Computed values

1. orthorhombic Li1 Nb1 Ta1 (Cmme, orthorhombic): r²SCAN volumetric mass density 8.40 g/cc, E_compound − E_competing phases 65 meV/atom, E_coh per atom 5.26 eV atom⁻¹, electronic density of states at the Fermi level N(E_F) 0.96 per eV per atom
2. tetragonal Cd1 K1 Sb1 (P4/nmm, tetragonal): r²SCAN formation energy -0.53 eV atom⁻¹
3. cubic K2 Mn1 O6 Po1 (Fm-3m, cubic): PBE+U largest local moment 3.11 μ_B, saturation magnetization 0.00 T, Fermi-level spin polarization magnitude 0.0 %, energy by which FM order is favored over the best competing order -5 meV per magnetic atom
4. cubic Li2 Ru1 Si1 (F-43m, cubic): r²SCAN volumetric mass density 4.93 g/cc, E_coh per atom 3.86 eV atom⁻¹, electronic density of states at the Fermi level N(E_F) 0.36 per eV per atom